First-principles data

* PbHgSe2 (R-3m), at 1.5 GPa: DFT-PBE cell length a 4.238 Å, lattice parameter c 20.34 Å, ρ_calc 8.907 g/cm³, average nearest-neighbour interatomic distance 2.943 Å, distance from mercury to the closest atom in its first coordination shell 2.908 Å, maximum first-shell bond length around mercury 2.908 Å
* HfSeTe, free-standing 2D crystal, ε_biax = +0.75% in plane: PW91 density of states within about 0.2 eV of the Fermi energy 0.200 states/eV per atom
* In2BAlN4 (Pm, monoclinic): DFT-PBE volume per atom 12 Å3/atom
* NiCuAl2 (Cmmm): DFT (LDA) ρ_calc 5.316 g/cm³, average nearest-neighbour interatomic distance 2.432 Å, cell length a 4.891 Å, b lattice parameter 8.414 Å, lattice parameter c 8.026 Å, mean distance d_avg of the 10 nearest atoms from the Ni site 2.440 Å
* GeSnO4 (P21/c), +1.6% biaxial strain in the (001) plane, other dimensions held: rigid-ion Morse (force field) strain energy 9.199 meV/atom, ⟨σ∥⟩ (tension positive) 8.297 GPa
* ScBO3 (R-3c, rhombohedral), lattice fixed to that of AlBO3: BLYP electron effective mass m* 1.11 m_e
* Cr2SbTe (P-6m2, hexagonal), -2.4% isotropic strain within the (0001) plane: DFT-HSE06 net magnetization 1.8 Bohr magnetons per atom
* Hg2SSe (Cm, monoclinic): DFT-PBEsol cell length a 15.70 Å, b lattice parameter 4.250 Å, lattice parameter c 7.365 Å, ρ_calc 7.830 g/cm³, average nearest-neighbour interatomic distance 2.577 Å, β (conventional cell) 117.9 degrees